Computed values

At the r2SCAN+rVV10 level, the ligand transfer F* + BCl3 → Cl* + BFCl2, which hands Cl to a top Al atom (originally bonded to 3 N and 3 F) on AlN(0001) with 75 % F coverage relative to top-layer Al (A = 1.33 nm² per surface cell) (remark: the polar slab has an unscreened field) shows a Bader charge of the reacting F atom at the transition state of -0.91 e, a Bader charge of the reacting B atom at the transition state of 2.26 e and a Bader charge of the reacting Cl atom at the transition state of -0.80 e.

According to r2SCAN+rVV10, the ligand transfer F* + Al(C2H5)3 → C2H5* + AlF(C2H5)2, which hands C2H5 to a top Mg atom (originally bonded to 5 F) on (110) surface of MgF2 (A = 1.58 nm² per surface cell) has a Bader charge of the reacting F atom at the transition state of -0.93 e, a Bader charge of the reacting Al atom at the transition state of 2.43 e and a Bader charge of the reacting C atom at the transition state of -0.58 e.